Simulation summary

Cu3S2 (space group R32, #155)
functional: HSE06 hybrid DFT
max abs(m) in S atomic spheres: 0.19 Bohr magnetons
max abs(m) in Cu atomic spheres: 0.18 Bohr magnetons